Calculations on Br6 Ca1 Sn2 in C2/m with rVV10 yield an average layer-to-layer distance of 6.154 Å.
Calculations on V substituting for Ti (site 1 of 2) in HfTi5Nb2N8 in I4/mmm (1 in 10) with DFT-PBEsol yield a ΔE_sub of 1.61 eV.
Calculations on Cd1 S3 Zn2(100) surface in Imm2 (9.7 Å thick film) with r2SCAN+D4 yield a surface energy of 0.61 J/m2.
Calculations on Ca4CuNi3Si8 in C2/m with PET-OMat-S (machine-learned potential) yield an atomic volume of 17.8 Å³/atom.
With optB88-vdW, we obtain for Mg2 O3 Sr1 in Immm a calculated E_g^dir of 3.489 eV.
With PBEsol+DMFT, we obtain for Cr1 N3 Ti1 Zr1 in I4mm a largest long-lived d-shell local moment in the paramagnetic state of 2.610 μB and a highest instantaneous on-site magnetic moment of the d electrons of 2.986 μB.
With rev-vdW-DF2, we obtain for Hf2PS2 in C2/m a near-Fermi-level density of states (DOS, window half-width ≈ 0.4 eV) of 0.292 states/eV per atom.
With DFT-PBEsol, we obtain for Cs2CaICl3 in Immm an atomic volume of 39.7 Å³/atom.